Formula & Space group & Case & Theory & Remark & Result \\
\hline
Sb2S3 & - & sheet, +0.5% biaxial strain in its plane & GGA-PBEsol & - & calculated band gap E_g 0.6 eV \\
Al₂BaHfO₆ & P4/mmm, No. 123 & - & GGA-PBEsol & without LO-TO splitting & highest optical phonon frequency at Γ 881 cm-1 \\
Ta2O5 & Pmm2 & +3% biaxial strain in the (100) plane, other dimensions held & GGA-PBE & - & total energy per atom referenced to zero strain 28.16 meV/atom; ⟨σ_∥⟩ (tension positive) 10.07 GPa \\
O₆RuSr₂Zr & P4/mmm, No. 123 & - & GGA-PBE & not the ground state & total magnetic moment per atom 0.1 μB per atom \\
trimanganese tellurate (Mn₃TeO₆) & R-3, No. 148 & - & TPSS & not the ground state & total magnetic moment per atom 1.5 μB per atom \\
GaO₃Sc & P6₃/mmc, No. 194 & - & GGA-PBEsol & - & calculated direct band gap 2.111 eV \\
Al₂LaLuO₆ & R32, No. 155 & -2.4% biaxial strain in the (0001) plane & r²SCAN & - & out-of-plane strain normal to (0001) 1.212 % \\
PbSe₄SnZn & I-4, No. 82 & +2% uniaxial strain along [001] & PET-OMAD-S (machine-learned potential) & - & cell volume per atom 30 Å^3/atom \\